Computed values

According to PET-OMAD-S (machine-learned potential), chalcopyrite cadmium silicon phosphide has a V/N of 20.9 Å³ per atom.
At the GGA-PBEsol level, orthorhombic ScNb2B4 (space group Immm, #71) shows a V/N of 10.5 Å³ per atom.